{"formula": "the reaction (Cp)* → cyclo[CCHCHCHCH]* + H* on Si-terminated PtSi(011) (axes b < a < c) precovered with 15.8 Si per nm²", "case": "1.58 nm² cell", "xc": "rev-vdW-DF2", "remark": "not checked against measurements; the surface itself rearranges; the layer rearranges into a higher form than its reference, and a lower one may exist; an adsorbed state may be short-lived; the layer rearranges into a lower form than its reference; the search may have missed a lower arrangement of the layer", "energy of reaction with all species adsorbed separately [eV]": -0.25}
{"formula": "sapphire (aluminum oxide)", "case": "pair made of a Mg-on-Al substitution and a C-on-Al substitution (MgAl–CAl), charge +1, spin 1/2, about C1 symmetry, nucleus: Al with 6 O at 1.86 to 1.96 Å, 1.91 Å from the atom with the most spin", "xc": "PBEsol on HSE06 geometries", "remark": "the isotropic part lacks core polarization", "²⁷Al Fermi contact coupling A_iso [MHz]": -15.2, "b(²⁷Al) = (A_∥ − A_iso)/2 [MHz]": 0.66}
{"formula": "gaseous Se(NH2)(NHtBu)", "case": "name: amido(tert-butylamido)selenium", "xc": "binary-encounter-Bethe (BEB) theory on G0W0 levels//ωB97X-D3(BJ)", "remark": "not checked against measurements", "total electron-impact ionization cross section at 70 eV [Å²]": 21.6, "total electron-impact ionization cross section at 100 eV [Å²]": 20.8, "total electron-impact ionization cross section at 200 eV [Å²]": 16.2, "total electron-impact ionization cross section at 500 eV [Å²]": 9.41, "total electron-impact ionization cross section at 1000 eV [Å²]": 5.67}
{"formula": "clean Ru(0001)", "case": "band of the bend of CH bonded to two C, Pt and Ru (mixed with the C-C stretch of CH bonded to two C, Pt and Ru; the 2nd highest in wavenumber of 8 such; 2 modes per cell) at the reacting site after the step Pt(MeCp)Me3 → C9H15Pt* + H* (Pt(MeCp)Me3 dissociates at a C-H bond of the ring's methyl), supercell cross-section 1.0 nm²", "xc": "r²SCAN+rVV10", "remark": "the product may have lower forms", "portion of the band attributable to the stated motion [%]": 55}
{"formula": "amorphous indium gallium oxide with an atomic In:Ga ratio of 3:1", "case": "In atom (with a share of the trapped electrons; neighbours O at 2.09, 2.22, 2.27 and 2.29 Å; nearest metal In at 2.86 Å; 2.52 Å from the defect) at interstitial H (charge -1; as a hydroxyl; nearest metals In at 2.5 Å, In at 2.6 Å, In at 2.8 Å, In at 3.0 Å and In at 3.3 Å)", "xc": "HSE06 ΔSCF on r²SCAN geometries", "remark": "not checked against measurements; a learned potential made the glass; it may ionize in a larger cell; metals trap two of the electrons, and in HSE06 such forms are almost never as stable as charge +1; without the cell's charged background, about 0.2 eV higher per unit of positive charge", "In 3d core-level binding energy shift relative to the In average in the defect-free film [eV]": -0.30}
{"formula": "amorphous gallium zinc oxide with an atomic Ga:Zn ratio of 1:1", "case": "Ga atom (bonded to 5 O; 2.54 Å from the defect) at interstitial H (charge -1; as H on metal; nearest metals Ga at 1.6 Å, Ga at 2.5 Å, Zn at 2.7 Å, Ga at 2.8 Å and Zn at 3.0 Å)", "xc": "r2SCAN meta-GGA", "remark": "such values missed their lab check; a learned potential made the glass; usually not the lowest form at this charge; includes a lasting rearrangement of the glass", "⁷¹Ga quadrupole coupling C_Q (eQV_zz/h) [MHz]": -10.2, "quadrupole asymmetry parameter η": 0.81}
{"formula": "bare Ta(110)", "case": "reaction SiH4 → SiH3* + H* (dissociative adsorption), 1.23 nm² cell", "xc": "rev-vdW-DF2//r²SCAN+rVV10", "remark": "not checked against measurements; other bonds change too", "energy of the product relative to the separated reactants [eV]": -3.67}
{"formula": "α-cristobalite SiO2(101) with a single-silanol density of 4.9 nm⁻²", "case": "band of the bend of OH bonded to Ru and Si (one mode per cell) at the reacting site after the step O-Ru(C5H5)* + H2O → O-Ru(OH)* + CpH (earlier: RuCp2 binds at O-H and loses Cp as CpH), supercell cross-section 1.6 nm²", "xc": "r²SCAN+rVV10", "remark": "the product may have lower forms", "portion of the band attributable to the stated motion [%]": 46}
{"formula": "cleavage of the Si–N bond in the silicon nitride model cluster Si(OH)2F-NHSiH3 by aqueous OH⁻ in the presence of N(CH3)4⁺", "case": "3 additional explicit water molecules, 1 M preassociated etchant, associative pathway", "xc": "LC-ωPBE-D3(BJ)/SMD//B3LYP-D4", "remark": "this method missed its lab check; in ωB97M-V/SMD it lies below a neighboring minimum, so is no barrier from that side", "Gibbs free energy change at 25 °C from the isolated reactants to the third transition state (transfer of hydrogen) [kJ mol⁻¹]": 0.7}
{"formula": "HI* → H* + I* elementary step on the (10-12) facet of NbSi2 (Si termination, 7.8 F/nm² precoverage)", "case": "cell cross-section 1.53 nm^2", "xc": "r²SCAN+rVV10//rev-vdW-DF2", "remark": "the same calculation in rev-vdW-DF2 missed its lab check on clean surfaces' barriers; the layer has a lower arrangement that the search missed; the barrier may be too high, as the path starts above the reactants' lowest state; the surface itself rearranges; counts from the reactant's rearranged layer; the top may be too high, as its layer is in a higher form than the reactant's; any barrier to entering the layer is left out", "transition-state energy referenced to the vapour-phase reactant [eV]": 0.32}
{"formula": "acid hydrolysis of the B-O bond in B(OH)2-OSi(OH)3 (a borosilicate glass cluster model) with H3O⁺ in aqueous solution", "case": "1 M etchant, 2 more waters treated explicitly, associative channel", "xc": "PBE0-D3(BJ)/SMD//B3LYP-D4", "remark": "this method missed its lab check; in ωB97M-V/SMD it lies below a neighboring minimum, so is no barrier from that side; a structure keeps a stray imaginary mode; probably too high, as the hydronium must stay beside the bond", "G(TS2) − G(separated reactants) for H transfer at 25 °C [kJ mol⁻¹]": 59.5}
{"formula": "Ge(001) surface with a 2×1 surface unit cell and H termination", "case": "reaction Si2H6(g) + H* → Si2H5* + H2(g) (exchange with a surface group; the molecule's Si atom gives one of its own H atoms to the leaving group, and takes the surface's) at a surface Sn atom next to Ge, periodic surface cell, 2.56 nm²", "xc": "r²SCAN+rVV10", "lower bound on the TS imaginary frequency [1/cm]": 896}
{"formula": "orthorhombic SBT", "sg": "No. 36", "case": "Er-on-Sr substitution (ErSr)", "xc": "DD-RSH-CAM", "nearest-neighbour Er–O distance, charge state +1 [angstrom]": 2.36, "displacement of Er from the lattice site in charge state +1 [angstrom]": 0.20}
{"formula": "hexagonal Co (cobalt)", "sg": "No. 194", "case": "F interstitial (F_i), ferromagnetic, lowest-energy site, F referenced to gaseous F2", "xc": "PBEsol on rescaled RPBE geometries", "remark": "not checked against measurements", "E_sol (no ZPE) [eV]": 1.84, "energy of solution E_sol corrected for zero-point vibrations using RPBE frequencies [eV]": 1.87}
{"formula": "product complex of the gas-phase ligand exchange PtH(CH3)2Cp + AlH3 → PtH2(CH3)Cp + AlH2(CH3)", "case": "S = 0", "xc": "ωB97X-D3(BJ)", "r(Pt–C) of the scissile bond [angstrom]": 3.93, "MBO of the Pt–C bond that breaks in the reaction": 0.00, "r(Al–H) of the scissile bond [angstrom]": 2.09, "MBO of the Al–H bond that breaks in the reaction": 0.16, "Pt-H internuclear distance for the bond formed in going from reactants to products [angstrom]": 1.56, "MBO of the Pt–H bond that forms in the reaction": 0.70}
{"formula": "bare Mo(110)", "case": "band of the in-plane vibration of H bonded to three Mo (the higher in wavenumber of 2 such; one mode per cell) at the reacting site after the step AlHMe2 → AlMe2* + H*, 1.1 nm² cell", "xc": "rev-vdW-DF2", "remark": "not checked against measurements; the product may have lower forms", "IR intensity per cell from the dynamic dipole normal to the surface [km/mol]": 0.1}
{"formula": "reaction Rh(acac)(cod)* → Rh(cyclo[CH2CH2CHCHCH2CHCHCH])(acac)* + H* on Rh(111) precovered with 11.4 Al per nm²", "case": "1.57 nm² cell, acac: acetylacetonate, cod: 1,5-cyclooctadiene", "xc": "RPBE//rev-vdW-DF2", "remark": "a bond is so stretched that an adsorbate may be little more than its pieces; the layer has a lower arrangement that the search missed; the search may have missed a lower arrangement of the layer", "activation barrier relative to the adsorbed reactant [eV]": 1.67}
{"formula": "cubic Y2O3", "sg": "Ia-3", "case": "Ti on Y's site, on the Y site with 6 O neighbours at a mean 2.28 Å, net spin 1 μB at charge 0 and 2 μB at charge -1", "xc": "r2SCAN meta-GGA", "remark": "such values missed their lab check", "Franck–Condon relaxation energy in charge state 0 after a vertical transition from charge state -1 [eV]": 1.08, "Huang–Rhys factor S for relaxation in charge state 0 from the geometry of charge state -1": 18, "effective harmonic phonon energy of the q = 0 potential energy curve in the 0/-1 configuration coordinate diagram [meV]": 56, "effective harmonic phonon energy of the q = -1 potential energy curve in the 0/-1 configuration coordinate diagram [meV]": 47}
{"formula": "diffusion of the interstitial B along the (211) twin boundary in C11b WSi2", "xc": "GGA-PBEsol", "remark": "not checked against measurements; some host atoms leave their sites in the lowest form", "defect segregation energy with respect to bulk WSi2 (negative = bound) [eV]": -1.55}
{"formula": "the gas-phase silylation MoBr4 + SiH2Cl2 → Mo(SiHCl2)Br3 + HBr", "xc": "transition-state theory with Eckart tunneling on r²SCAN-D4//ωB97X-D3(BJ) (ωB97X-V for some structures)", "remark": "not checked against measurements", "log10 of the bimolecular rate constant in cm³/(molecule·s) at 100 °C (high-pressure limit)": -30.6, "log10 of the bimolecular rate constant in cm³/(molecule·s) at 200 °C (high-pressure limit)": -27.1, "log10 of the bimolecular rate constant in cm³/(molecule·s) at 300 °C (high-pressure limit)": -24.8, "log10 of the bimolecular rate constant in cm³/(molecule·s) at 400 °C (high-pressure limit)": -23.1}
{"formula": "amorphous phase of In-Ga-Zn-O with 2:1:2 cation stoichiometry", "case": "O atom (bonded to 2 In and 1 Ga; 3.89 Å from the defect) at interstitial H (charge +1; as a hydroxyl; nearest metals In at 2.6 Å, In at 2.7 Å, Ga at 2.7 Å, In at 2.8 Å and In at 3.0 Å)", "xc": "r2SCAN meta-GGA", "remark": "not checked against measurements; a learned potential made the glass; without the cell's charged background, about 0.2 eV higher per unit of positive charge; with the core hole its sign may differ", "initial-state O 1s binding energy relative to the average for oxygen in the defect-free film [eV]": 0.14, "change in the atom's initial-state O 1s binding energy on introducing the defect [eV]": -0.20}
{"formula": "short-circuited Cu/PbTiO3/Cu heterostructure (tetragonal P4mm film, all layers (001)-oriented)", "case": "thickness 16 cation planes, TiO2 at the lower interface and PbO at the upper, fcc Cu at the film's in-plane lattice constant, abrupt interfaces, one domain, P↑ pointing at the top interface, planes counted from the bottom, the interface P points away from", "xc": "r²SCAN+rVV10", "remark": "not checked against measurements; the electrode is strained by up to 8.7%", "average cation Bader charge in cation layer 1 [e]": 2.24, "average cation Bader charge in cation layer 2 [e]": 1.44, "average cation Bader charge in cation layer 3 [e]": 2.30, "average cation Bader charge in cation layer 4 [e]": 1.43, "average cation Bader charge in cation layer 5 [e]": 2.30, "average cation Bader charge in cation layer 6 [e]": 1.43}
{"formula": "h-boron nitride", "sg": "No. 194", "case": "pair made of an O-on-N substitution and an Al-on-B substitution (ON–AlB), at the measured lattice, charge 0, spin 1/2, about Cs symmetry, nucleus: N with 3 B at 1.44 to 1.47 Å, 1.47 Å from the atom with the most spin, mean of 2 alike", "xc": "HSE06 hybrid DFT", "p-orbital spin population in the atom's PAW sphere [electrons]": 0.029}
{"formula": "amorphous phase of In-Ga-Zn-O with 1:2:1 cation stoichiometry", "case": "O atom (bonded to 2 Ga and 1 Zn; 2.74 Å from the defect) at an O vacancy holding one H (charge -1; as H on metal; the missing O was bonded to 1 In and 2 Zn; nearest metals Zn at 1.7 Å, Zn at 1.9 Å, In at 2.3 Å, Ga at 3.3 Å and Ga at 3.7 Å)", "xc": "r2SCAN meta-GGA", "remark": "not checked against measurements; a learned potential made the glass; metals trap two of the electrons, and in HSE06 such forms are almost never as stable as charge +1; without the cell's charged background, about 0.2 eV higher per unit of positive charge; with the core hole its sign may differ", "initial-state O 1s binding energy relative to the average for oxygen in the defect-free film [eV]": -0.20, "change in the atom's initial-state O 1s binding energy on introducing the defect [eV]": 0.19}